HISS + transition-state theory with a kT/h prefactor gives a Si dangling bond (backed by three Si, a model of the Pb1 centre) near the interface of interface between SiO₂ and Si(001) (0.6 Å into the Si from interface 2, total charge 0, reaction: Si-H + HCl → Si-Cl + H2) (remark: one path at one site in one model; not checked against measurements) a base-10 logarithm of the zero-point-corrected forward rate in s⁻¹ at 125 °C of -1.9, a base-10 logarithm of the zero-point-corrected forward rate in s⁻¹ at 400 °C of 4.4, a decadic logarithm of the ZPVE-corrected rate constant of the reverse reaction in s⁻¹ at 125 °C of -10.3 and a decadic logarithm of the ZPVE-corrected rate constant of the reverse reaction in s⁻¹ at 400 °C of -0.6.